Si(001)-2x1:Cl, reaction SiCl2(g) + Cl* → SiCl3* (insertion in a surface bond) at a surface Ge atom next to Si, 2.36 nm² cell; r2SCAN+rVV10; d(Si–Ge) at the TS (bond formed): 2.90 angstrom; d(Si–Cl) at the TS (bond formed): 2.43 angstrom; d(Ge–Cl) at the TS (bond cleaved): 2.35 angstrom; lower-bound estimate of the transition structure's imaginary frequency: 106 cm-1
otherwise Cl-covered Ge(001) with a (2×1) reconstruction, reaction Si2H6(g) → Si2H5* + H* (dissociative adsorption) at the two atoms of one dimer (bare Ge and bare Ge), 2.56 nm² cell; r2SCAN+rVV10; d(Si–Ge) at the TS (bond formed): 2.91 angstrom; d(H–Ge) at the TS (bond formed): 1.65 angstrom; d(Si–H) at the TS (bond cleaved): 1.82 angstrom; lower-bound estimate of the transition structure's imaginary frequency: 233 cm-1